Simulation summary

| compound | system | functional | r_min(Cd–C), charge state q = 0 [Å] | off-center distance of the Cd dopant, charge state 0 [Å] | r_min(Cd–C), charge state q = -1 [Å] | off-center distance of the Cd dopant, charge state -1 [Å] | r_min(Cd–C), charge state q = -2 [Å] | off-center distance of the Cd dopant, charge state -2 [Å] |
|---|---|---|---|---|---|---|---|---|
| 4H-CSi | substitutional Cd on the Si site (Cd_Si), lattice site of multiplicity 2 and Wyckoff letter b, bonded to 4 C, bond lengths averaging 1.89 Å | r2SCAN meta-GGA | 2.12 | 0.04 | 2.14 | 0.03 | 2.16 | 0.01 |